crystal	space group	measured	method	result
monoclinic MgIn₂ intermetallic	P2/m	-	r²SCAN	hyperbolic bandwidth 0.00 eV; mean imaginary part of the interband dielectric function from 800 to 2500 nm 76
tetragonal Mg₄In₂N (magnesium indium nitride)	I4₁/amd	-	r²SCAN	mean atomic volume 18.1 A^3/atom
tetragonal SrAg₃Ge (strontium silver germanide)	P4/nmm	-	r²SCAN	stiffness matrix element C11 83.7 GPa; stiffness matrix element C12 39.3 GPa; stiffness matrix element C13 59.1 GPa; stiffness matrix element C33 96.5 GPa; stiffness matrix element C44 27.3 GPa; stiffness matrix element C66 26.4 GPa
tetragonal MoCrSiO₆	P4₂nm	-	r2SCAN+U	electron eff. mass (ab plane) 1.7 m₀; electron effective mass along the c axis 36 m₀
trigonal RbYZnCl₆ (rubidium yttrium zinc chloride)	P3̄1c	-	r2SCAN+rVV10	formation energy from the elements -2.18 eV atom⁻¹
rhombohedral Tl₂BaZnF₆ (thallium barium zinc fluoride)	R3̄	-	r2SCAN shifted to the HSE06 gap	refractive index in the long-wavelength limit 1.73; optical dielectric constant 2.99; n at 589 nm 1.76; double refraction at long wavelengths 0.025; birefringence Δn at 589 nm 0.028; Abbe's number 34
tetragonal Ni₂PtGe (nickel platinum germanide)	P4/mmm	-	r²SCAN	number of 3d electrons per nickel atom in filled states 8.9; DOS-weighted average of E − E_F over occupied Ni 3d states -1.80 eV; number of 5d electrons per platinum atom in filled states 9.0; DOS-weighted average of E − E_F over occupied Pt 5d states -4.23 eV; number of 4s electrons per germanium atom in filled states 1.5; DOS-weighted average of E − E_F over occupied Ge 4s states -9.74 eV
Y2Ni3RhGe4	P-4m2	-	r²SCAN	mean atomic volume 16.1 A^3/atom
rhombohedral ZnCrTiP₃O₁₂	R3c	-	r2SCAN+U	electric field gradient V_zz at P 1.82 ×10²¹ V/m²; EFG asymmetry parameter η at the P site 1
monoclinic Ba₆P₂NF₃	C2/m	-	r2SCAN+SOC	spin splitting ΔE_VB 0.00 meV; valence-band linear Rashba/Dresselhaus spin-splitting coefficient 0.00 eV Å; conduction-band spin splitting Δ_c 0.00 meV; SOC-induced spin-splitting parameter α (conduction band) 0.00 eV Å
Ba2AuSn	P21/m	-	r²SCAN	imaginary dielectric function ε_2 (interband only) at 0.5 eV 7.7; imaginary dielectric function ε_2 (interband only) at 0.75 eV 13; imaginary dielectric function ε_2 (interband only) at 1 eV 17; imaginary dielectric function ε_2 (interband only) at 1.25 eV 20; imaginary dielectric function ε_2 (interband only) at 1.5 eV 17; imaginary dielectric function ε_2 (interband only) at 2 eV 10
orthorhombic cesium nitrate (CsNO₃)	Pmmn	CsNO3 (P31): density 3.69 g/cm³ (298 K), bulk modulus 19.2 GPa	r²SCAN	shear modulus 9.9 GPa; modulus of elasticity 25.5 GPa; negative ratio of transverse to axial strain 0.29; density ρ 3.69 g/cc; bulk modulus of elasticity 19.1 GPa; A^U 1.1